- HfCp(NMe2)3 adsorbed on α-cristobalite SiO2(101) with 4.9 Si-CH3 per nm², coverage 0.61 per nm², intact: ωB97M-V//r2SCAN+rVV10 (remark: not checked against measurements) adsorption energy E<sub>ads</sub> (negative = exothermic) -0.74 eV